- Co1 Er4 Mg1(100) surface (space group F$\bar{4}$3m, cubic), non-spin-polarized: r2SCAN specific surface energy 1.16 J/m2
- Be1 Cd1 O2 (space group I$\bar{4}$2d, tetragonal): r2SCAN mass per unit volume 6.15 g cm⁻³, energy relative to competing phases 108 meV atom⁻¹, cohesive energy E$_{c}$ 4.65 eV/atom
- Mn2FeGa (space group I4/mmm): r2SCAN formation energy per atom -0.11 eV/atom
- Ni2Pd9AlTe2 (space group P4/mmm): r2SCAN formation energy per atom -0.30 eV/atom